At the DFT (r2SCAN) level, La2Ni16Cu [R3m] shows a formation energy of -0.12 eV/atom.
According to DFT (r2SCAN), GaRhV$_{2}$ [Pmmn] has a formation energy of -0.42 eV/atom.
At the r2SCAN+rVV10 level, NaRb$_{2}$BAs$_{2}$ [C2/m] shows a formation energy of -0.48 eV/atom.
At the DFT (r2SCAN) level, Ga$_{9}$Pd$_{2}$Sr$_{3}$ [Immm] shows a formation energy of -0.56 eV/atom.
According to DFT (r2SCAN), HgYbO$_{2}$ [R$\bar{3}$m] has a formation energy of -2.08 eV/atom.
According to DFT (r2SCAN), Mo$_{6}$V$_{3}$Nb$_{2}$ [C2/m] has a formation energy of -0.07 eV/atom.
According to r2SCAN+rVV10, AuNiTe$_{2}$ [R$\bar{3}$m] has a formation energy of -0.06 eV/atom.
According to r2SCAN+rVV10, C15H19NO2S [P-1] has a formation energy of -0.13 eV/atom.
According to DFT (r2SCAN), Cu$_{2}$Pt$_{2}$Ni [C2/m] has a formation energy of -0.11 eV/atom.
According to DFT (r2SCAN), ZrCd$_{2}$Na$_{3}$O$_{6}$ [C2/m] has a formation energy of -1.96 eV/atom.
According to DFT (r2SCAN), YCrC2 [P63/mmc] has a formation energy of -0.28 eV/atom.
At the DFT (r2SCAN) level, Al$_{3}$Ru$_{9}$B$_{8}$ [P$\bar{6}$2m] shows a formation energy of -0.46 eV/atom.
According to r2SCAN+U, MnCo$_{3}$Na$_{3}$O$_{8}$ [R$\bar{3}$m] has a formation energy of -1.63 eV/atom.
According to r2SCAN+U, CsBaPuO4 [I4mm] has a formation energy of -2.84 eV/atom.
At the r2SCAN+rVV10 level, Rb2(SH)Br [P21/m] shows a formation energy of -1.34 eV/atom.
According to DFT (r2SCAN), AlBa$_{3}$ [Pnma] has a formation energy of -0.08 eV/atom.
At the DFT (r2SCAN) level, CuFeGe$_{4}$ [I4/mcm] shows a formation energy of 0.18 eV/atom.
According to r2SCAN+rVV10, VSbSe [C2/m] has a formation energy of -0.50 eV/atom.
According to DFT (r2SCAN), Zr3V4Fe2 [P-1] has a formation energy of -0.07 eV/atom.
According to r2SCAN+U, LiNpO$_{6}$As [P$\bar{1}$] has a formation energy of -2.31 eV/atom.
According to r2SCAN+rVV10, C$_{19}$H$_{20}$O$_{4}$ [P1] has a formation energy of -0.22 eV/atom.
At the r2SCAN+U+rVV10 level, RbMnGeBr5 [C2/c] shows a formation energy of -1.14 eV/atom.
At the DFT (r2SCAN) level, ordered W$_{0.25}$Mo$_{0.75}$ [Cmcm] shows a formation energy of 0.00 eV/atom.
At the r2SCAN+rVV10 level, La2CuSb4 [P-4m2] shows a formation energy of -0.93 eV/atom.